Calculated properties

1. Rh8LaMg3 (Cm): HISS electronic DOS in a window of about ±0.4 eV centered on the Fermi energy 0.515 states/eV per atom
2. ordered CuGa0.5Al1.5 (P-4m2), neutral Al-site vacancy (site 2 of 3), 48-atom cell: r2SCAN electronic DOS in a window of about ±0.4 eV centered on the Fermi energy 0.323 states/eV per atom
3. Y4SiSe3 (I4/mmm), neutral Si vacancy, 32-atom cell: OFR2 electronic DOS in a window of about ±0.4 eV centered on the Fermi energy 0.427 states/eV per atom
4. AuSc5Mg4 (P4/mmm), neutral Mg-site vacancy (8-fold site), 40-atom cell: HSE03 electronic DOS in a window of about ±0.4 eV centered on the Fermi energy 0.814 states/eV per atom
5. Nb3Ti4N7 (C2/m): HSE06 electronic DOS in a window of about ±0.4 eV centered on the Fermi energy 0.288 states/eV per atom
6. Ga4Pd3IrLa2 (P-4m2): HSE06 electronic DOS in a window of about ±0.4 eV centered on the Fermi energy 0.522 states/eV per atom
7. AlGaPd (I4mm), Zn incorporated on the Ga sublattice, 1 in 9: MVS electronic DOS in a window of about ±0.4 eV centered on the Fermi energy 0.226 states/eV per atom
8. AgNiS4 (P2/c), neutral antisite S on the Ni sublattice, 24-atom cell: r2SCAN+rVV10 electronic DOS in a window of about ±0.4 eV centered on the Fermi energy 0.507 states/eV per atom
9. permingeatite (Cu3SbSe4), Re incorporated on the Sb sublattice, 1 in 4: r2SCAN electronic DOS in a window of about ±0.4 eV centered on the Fermi energy 0.343 states/eV per atom
10. Zr7TiN8 (P4/mmm): HISS electronic DOS in a window of about ±0.4 eV centered on the Fermi energy 0.277 states/eV per atom
11. PtTaSSe3 (P3m1), neutral antisite Se on the S sublattice, 24-atom cell: r2SCAN+rVV10 electronic DOS in a window of about ±0.4 eV centered on the Fermi energy 0.324 states/eV per atom
12. Sn3AuBa (I4mm): LDA electronic DOS in a window of about ±0.4 eV centered on the Fermi energy 0.326 states/eV per atom